Calculated properties

polar orthorhombic HfO2 (Pca21), W_Hf center, in its lowest form at each charge
functional: DFT-HSE06
remark: not checked against measurements
(+2/+1) double donor level above the valence band: 3.00 eV
pressure dependence of the (+2/+1) level above EV, d(ET − EV)/dP: -4 meV/GPa
pressure dependence of the (+2/+1) level depth below EC, d(EC − ET)/dP: 13 meV/GPa